Simulation summary

According to DFT (r2SCAN), BaYbNi<sub>2</sub>P<sub>2</sub> (P-3m1, no. 164) has an atomic volume of 19.2 Å³/atom.

According to DFT (r2SCAN), Sr<sub>2</sub>GaSi<sub>3</sub> (P3m1, no. 156) has an atomic volume of 23.4 Å³/atom.